Calculated properties

mBJ run on NbPb2ScO6 (space group Pmm2) (remark: doubtful) finished: conduction-band effective mass = 1.17 m₀
DFT (r2SCAN) run on Mn2CaSb2 (space group P-3m1), biaxial ε∥ = -2.4%, (0001) plane finished: V/N = 25.6 A^3/atom
RPBE run on VZrC2 (space group C2/m), uniaxially strained by +1.6% along [100] finished: electronic density of states near the Fermi level (within about 0.2 eV) = 0.449 states/eV per atom
PET-OMAD-S (machine-learned potential) run on NbS2 (space group P42/mnm) finished: formation energy from the elements = -0.97 eV per atom; vs measured: NbS2 (phase not stated): formation enthalpy = -356 kJ/mol, or -1.23 eV/atom (298.15 K)
r²SCAN+D3(BJ) run on MoSnSi (space group P3212), -3% biaxial strain in the (0001) plane (remark: without LO-TO splitting) finished: ω_max(Γ) = 355 1/cm
PET-MAD-S 1.6 (machine-learned potential) run on Pb4SSeTe2 (space group Pmm2), -0.8% biaxial strain in the (001) plane finished: strain energy = 0.992 meV atom⁻¹, mean in-plane stress σ∥ (positive = tensile) = -0.622 GPa
DFT (LDA) run on Cs2Pb2Cl3Br3 (space group Cm), +1.6% biaxial strain in the (100) plane finished: lattice parameter a = 7.941 Å, b-axis lattice constant = 8.078 Å, c = 11.51 Å, density = 4.616 g/cm3, nearest-neighbor distance averaged over all atoms = 2.993 Å, distance from chlorine to the closest atom in its first coordination shell = 2.794 Å
DFT-PBEsol run on AlNiF5 (space group C2/m), biaxial ε∥ = -1.6%, (001) plane (remark: doubtful) finished: strain energy = 6.470 meV atom⁻¹